Calculated properties

near-interfacial V_O in an amorphous ZrO2/Al2O3 bilayer, both layers amorphous, 5.2 Å into the amorphous Al2O3 from interface 2, at a site bonded to 3 Al | HISS (remark: one site in one model; a metastable level in HSE06; the same calculation in HSE06 missed its lab check) | trap energy E_T − E_V for the +1/0 transition, with respect to the a-ZrO2 valence band: 4.23 eV
Nb(CH3O)2(a) → Nb(CH3O)(a) + CH3O(a) at the Si-terminated NbSi2(10-12) surface | harmonic transition-state theory on rev-vdW-DF2 (remark: this method missed its lab check on barriers; the saddle has no imaginary mode on a rigid slab) | log10(k_f/s⁻¹) at 200 °C: 11.5 | log10(k_f/s⁻¹) at 300 °C: 11.7 | log10(k_f/s⁻¹) at 400 °C: 11.9 | log₁₀(k_−1/s⁻¹), reverse step, per site with θ = 1 for each reacting adsorbate, T = 300 °C: 8.8